{"compound": "alpha-quartz SiO2", "space_group": "P3_221", "system": "complex of a substitutional fluorine impurity at the oxygen site and a substitutional carbon impurity at the silicon site, net spin 1 μB at charge 0 and 0 μB at charge -1, in a metastable form at charge -1", "method": "HISS", "remark": "it has rearranged away from the named sites; such values missed their lab check", "Franck-Condon photoionization energy for electron release from charge -1 [eV]": 3.66, "photon energy of vertical emission on hole capture at charge -1, if radiative [eV]": 5.31}
{"compound": "HfO2", "space_group": "Pca21", "system": "C on O's site, on the O site with 4 Hf neighbours at a mean 2.18 Å, net spin 0 μB at charge +4 and 1 μB at charge +3, in a metastable form at charge +3", "method": "HSE06", "remark": "it has rearranged away from the named sites; such energies were too low in their lab check", "Franck-Condon photoionization energy for electron release from charge +3 [eV]": 3.10, "photon energy of vertical emission on hole capture at charge +3, if radiative [eV]": 2.98}